First-principles data

Within DFT (r2SCAN), Ca2RhSnGe (C2/m) is found to have a position of the reflectivity dip of 650 nm and a reflectance at the local minimum of the reflection spectrum of 42 %.

Within DFT (r2SCAN), Fe$_3$Co$_5$ (R$\bar{3}$m, rhombohedral) is found to have a position of the reflectivity dip of 540 nm and a reflectance at the local minimum of the reflection spectrum of 49 %.

Within DFT (r2SCAN), Li$_2$MgHg$_3$ (P4/mmm, tetragonal) is found to have a position of the reflectivity dip of 650 nm and a reflectance at the local minimum of the reflection spectrum of 80 %.

Ti$_5$FeIr$_4$ (P4/mmm, tetragonal) was studied in DFT (r2SCAN), where its position of the reflectivity dip equals 440 nm and its reflectance at the local minimum of the reflection spectrum equals 52 %.